formula & space group & system & theory & remark & result \\
\hline
nitrogen incorporated in place of oxygen in a low-density amorphous InGaZnO₄ network (mass density 4.75 g/cm³) & - & O site with Ga–O = 1.82 Å and In–O = 2.06, 2.11 Å before defect formation & DD-PBE0 & a learned potential made the glass; not checked against measurements, and a related check on crystals missed; a single hole may be bound too weakly; one site in one model & E_CBM - E(1+/0) 1.72 eV; E_CBM - E(0/1-) 0.93 eV; E(1+/0) - E_VBM 2.55 eV; E(0/1-) - E_VBM 3.34 eV \\
gaseous AlMe2(CH2tBu) & - & name: dimethyl(neopentyl)aluminium & B2GP-PLYP-D3(BJ)//ωB97X-D3(BJ) & not checked against measurements; the ion is at best metastable & adiabatic EA -0.04 eV; E(neutral) − E(anion) at the anion's equilibrium geometry 0.73 eV \\
surface reaction SiHF₂_ads → SiF₂_ads + H_ads on NiSi(010) terminated by both Ni and Si atoms (axis convention b < a < c) & - & - & harmonic transition-state theory on optB88-vdW//rev-vdW-DF2 & the same calculation in rev-vdW-DF2 missed its lab check on barriers & 200 °C forward rate constant, log10(k/s⁻¹) 10.8; 300 °C forward rate constant, log10(k/s⁻¹) 11.3; 400 °C forward rate constant, log10(k/s⁻¹) 11.6; log10 of the backward rate constant in site⁻¹ s⁻¹ at 300 °C and unit coverages 7.4 \\
diamond-cubic germanium & Fd3̄m & Co on a lattice site, M_tot = 2 μ_B at q = -1, M_tot = 3 μ_B at q = -2 & DFT-r2SCAN & depends on the cell's size; this level is far from its measurements; such energies were too low in their lab check & vertical transition energy for radiative electron capture, initial charge state -1 0.11 eV; vertical absorption energy for exciting an electron from the defect at charge -2 to the conduction band 0.16 eV; photon energy of vertical emission on hole capture at charge -2, if radiative 0.29 eV; vertical valence-band-to-defect transition energy, initial charge -1 0.34 eV \\
NiCp2 adsorbed on α-cristobalite SiO2(101) with 4.9 single silanols per nm² & - & coverage 0.61 per nm², intact & r2SCAN+rVV10 & - & net Bader charge of the adsorbate 0.03 e; adsorption-induced vacuum level shift -0.44 eV; size of the Hirshfeld-partitioned spin moment on the adsorbed species 1.98 Bohr magnetons \\
diamond (carbon) & - & F on a lattice site & G₀W₀@r2SCAN + r2SCAN relaxation energies & a lower state may be missing; the host's gap may be too narrow; not converged with the cell's size; not checked against measurements & E(1+/0) - E_VBM 2.00 eV \\
bare Ru(0001) against SiOCH (modelled by methylated amorphous SiO₂ with 2.8 Si-CH₃ and 1.4 OH per nm²) & - & initial uptake of tricarbonyl(trimethylenemethane)ruthenium after the inhibitor N,N-dimethylaniline (100 Pa; a full layer wherever it stays), at 10 Pa precursor & transition-state theory on r2SCAN+rVV10 (no better than guessing on published processes) & this method missed its lab check on sticking probabilities; first steps on ideal surfaces, not a film's selectivity; one patch of a glass that a learned potential made; the limits are for a further step that takes 1 s or no time; the slab may have a lower form; this approach missed its lab check on selectivity; uptake on Ru(0001) is rough; uptake on SiOCH may be too low & lower limit of log_10[R_uptake(Ru(0001))/R_uptake(SiOCH)] at 250 °C -1.5; lower limit of log_10[R_uptake(Ru(0001))/R_uptake(SiOCH)] at 350 °C -1.4; orders of magnitude by which uptake on Ru(0001) is faster than on SiOCH at 250 °C, upper limit -0.1; orders of magnitude by which uptake on Ru(0001) is faster than on SiOCH at 350 °C, upper limit 2.0 \\
amorphous InZnO_x (In/Zn = 1/3) & - & Zn atom (bonded to 5 O at 1.92 to 2.33 Å), defect-free, melt-quenched sample 3 & r2SCAN with semicore states & such values missed their lab check; a learned potential made the glass & nuclear quadrupole coupling constant C_Q of ⁶⁷Zn 18.4 MHz \\